Computed values

At the DFT (r2SCAN) level, mode I cleavage on (100) in TiO2 in P42/mnm, No. 136 (rutile-type structure, cut between atomic planes 0.50 Å apart, with O outermost on both sides) shows an unrelaxed separation energy at an opening displacement of 0.15 Å of 0.127 J m-2, an unrelaxed separation energy at an opening displacement of 0.3 Å of 0.429 J m-2, an unrelaxed separation energy at an opening displacement of 0.45 Å of 0.814 J m-2, an unrelaxed separation energy at an opening displacement of 0.51 Å of 0.976 J m-2, an unrelaxed separation energy at an opening displacement of 0.6 Å of 1.220 J m-2 and an unrelaxed separation energy at an opening displacement of 0.8 Å of 1.731 J m-2.
At the r2SCAN+rVV10 level, wurtzite-structure AlN with 33.3% of its cation sites occupied by In ((0001) film at +2% biaxial strain, one quasi-random Al32In16N48 cell) shows a V per cation of 24.42 Å3, a c/a of 1.560, a mean u parameter of 0.3859 and a mean of the two in-plane normal stresses (positive in tension) of 7.3 GPa.
According to DFT (r2SCAN), non-polar orthorhombic (Pbcn) HfO2 with Sc on 6.25% of the cation sites, compensating vacancies on 1.56% of the O sites and uncompensated vacancies on 3.12% of the O sites (stress-free, one quasi-random Hf30Sc2O61 cell) (remark: not checked against measurements) has a relative energy with respect to the ferroelectric Pca2_1 phase of 56.0 meV per formula unit.
At the DFT (r2SCAN) level, CoSi2 in Fm-3m, No. 225 (fluorite-type structure, in shear on (111) along [-1-12], other stresses relaxed) (remark: past the first instability in r2SCAN) shows a separation of the neighboring silicon atoms pulled apart most when sheared to 14% strain of 3.013 angstrom, a separation of the neighboring silicon atoms pulled apart most when sheared to 17.5% strain of 3.116 angstrom, a separation of the neighboring silicon atoms pulled apart most when sheared to 21% strain of 3.207 angstrom, a separation of the neighboring silicon atoms pulled apart most when sheared to 24.5% strain of 3.293 angstrom, a separation of the neighboring silicon atoms pulled apart most when sheared to 28% strain of 3.395 angstrom and a separation of the neighboring silicon atoms pulled apart most when sheared to 31.5% strain of 3.474 angstrom.